DFT results

1. a free-standing (111) film of 5 cation layers cut from cubic P-43m HfO2, with 4 H2O taken up on each face per 44 Å² cell: PBEsol on r2SCAN+rVV10 geometries (remark: not checked against measurements; the film left that phase as it relaxed, and what it became depends on the search; some molecules are loosely bound and turn easily; sensitive to the arrangement of H) magnitude of the difference between its faces' vacuum levels 0.49 eV
2. isolated slab with 6 metal-atom layers built from bulk ferroelectric Pca21 Hf<sub>0.5</sub>Zr<sub>0.5</sub>O<sub>2</sub> in the (010) orientation, polarization along the c axis, alternating Hf/Zr layers, coverage of 2 HCl per 27 Å² on each surface: LDA on r2SCAN+rVV10 geometries (remark: not checked against measurements; sensitive to the arrangement of H) magnitude of the difference between its faces' vacuum levels 0.00 eV
3. free-standing ZrO<sub>2</sub> slab (parent phase: tetragonal P42/nmc, orientation: (100), cation layers: 8), 1 adsorbed H<sub>2</sub>O per face per 37 Å² surface unit cell, indices based on a 3.6 × 3.6 × 5.2 Å unit cell: r2SCAN on r2SCAN+rVV10 geometries (remark: not checked against measurements; it may have no barrier to the lower form; sensitive to the arrangement of H; only metastable) magnitude of the difference between its faces' vacuum levels 0.01 eV
4. a free-standing (001) film of 6 cation layers cut from brookite (Pbca) TiO2, indexed on a 9.2 × 5.4 × 5.1 Å cell, with 1 NH3 taken up on each face per 50 Å² cell: r2SCAN+rVV10 (remark: not checked against measurements; sensitive to the arrangement of H) magnitude of the difference between its faces' vacuum levels 0.00 eV, change in ionisation energy from the bare film (from the bulk band edge, mean of both faces) -1.07 eV